First-principles data

formula; symmetry; case; method; remark; result
Bi12MoSb11Te36; P1, #1; -; r2SCAN+rVV10; -; "density 7.00 g/cm³; energy above competing phases 16 meV/atom; cohesive energy 2.82 eV/atom; states at Fermi level 0.00 per eV per atom"
K3VO3(O2); Cm, #8; -; r2SCAN meta-GGA; -; volume 16.8 Å³ per atom
Cu3In3Pb2Sn; P3m1, #156; -; r2SCAN meta-GGA; -; energy of formation 0.03 eV per atom
Sc4Mg11Si; P21/m; interstitial H; r2SCAN meta-GGA; -; "binding energy of one added H atom 1.09 eV; volume that one added H atom takes up 1.6 Å³; change of the cell's net moment with one H atom added 1.08 μB"
Pm2Zr2O7; P21, #4; -; r2SCAN meta-GGA; 4f moments left out; net moment 0.00 μB per atom
Ti7Rh10Ga3; Cm, #8; -; r2SCAN meta-GGA; -; net moment 0.00 μB per atom
Rb3W2O8; C2/c; -; r2SCAN meta-GGA; -; "flatness of the equilibrium shape 1.14; share of the equilibrium shape on its main form of face 33 %; formation energy of a 5 nm particle -2.143 eV per atom"
CaLaAsTe; P4/mmm; face: (0 0 1); a learned potential, on slabs that it relaxed and DFT didn't; -; "mean surface energy of the equilibrium shape, from slabs that a learned potential relaxed and DFT didn't 0.56 J/m²; share of the equilibrium shape on its main form of face, from slabs that a learned potential relaxed and DFT didn't 63 %; flatness of the equilibrium shape, from slabs that a learned potential relaxed and DFT didn't 1.15; elongation of the equilibrium shape, from slabs that a learned potential relaxed and DFT didn't 1; sphericity of the equilibrium shape, from slabs that a learned potential relaxed and DFT didn't 0.80; share of the equilibrium shape on {001}, from slabs that a learned potential relaxed and DFT didn't 37 %"
La2Cd2PdO7; C2; -; r2SCAN meta-GGA; -; energy of formation -2.06 eV per atom
Os2TaIn; Fm-3m, #225; (331) slab; r2SCAN meta-GGA; -; surface energy 2.57 J/m²
NbVO5; P4/n, #85; -; HSE06 hybrid DFT; -; calculated least direct gap 3.29 eV
kagome Fe3Sn2; -; -; r2SCAN meta-GGA; -; "density 8.22 g/cm³; energy above competing phases 74 meV/atom; cohesive energy 4.01 eV/atom; states at Fermi level 0.56 per eV per atom"